{"formula": "Ba2 Lu1 O6 Ta1", "sg": "Fm-3m", "xc": "DFT (PBEsol)", "remark": "without LO-TO splitting", "top optical phonon [cm-1]": 823}
{"formula": "Cs2AgScF6", "sg": "Fm-3m", "xc": "MACE-MPA-0 (machine-learned potential)", "longitudinal speed of sound in a polycrystal [km/s]": 2.890, "transverse speed of sound in a polycrystal [km/s]": 1.079, "elastic Debye temperature [K]": 136.4}
{"formula": "Al1 In1 N5 Sc3", "sg": "R3m", "xc": "DFT (PBEsol)", "remark": "doubtful: it includes the strain energy of another functional's geometry", "energy of formation [eV/atom]": -1.4}
{"formula": "Ag1 Al1 Co1 Ir1", "sg": "F-43m", "case": "fixed IrCoNiAl cell", "xc": "WC", "net moment [μB/atom]": 0.3}
{"formula": "ordered InSb0.25P0.75", "sg": "P-43m", "xc": "DFT (PBE)", "Vickers hardness (empirical estimate) [GPa]": 3.977, "longitudinal speed of sound in a polycrystal [km/s]": 4.259, "transverse speed of sound in a polycrystal [km/s]": 2.346, "elastic Debye temperature [K]": 252.7}
{"formula": "Al2PAs", "sg": "R3m", "xc": "DFT (PBEsol)", "lattice constant a [Å]": 3.941, "lattice constant c [Å]": 19.32, "density [g/cm³]": 3.064, "mean distance to the nearest neighbour [Å]": 2.393, "shortest distance from P to its first shell of neighbours [Å]": 2.371, "longest distance from P to its first shell of neighbours [Å]": 2.396}
{"formula": "Hf1 N6 Ti4 Zr1", "sg": "C2/m", "xc": "DFT (PBEsol)", "elastic Debye temperature [K]": 753.2}
{"formula": "Si8 Ti3 V1", "sg": "C222", "case": "biaxial ε_∥ = -1%, (001) plane", "xc": "CHGNet 0.3.0 (machine-learned potential)", "volume [Å³/atom]": 14}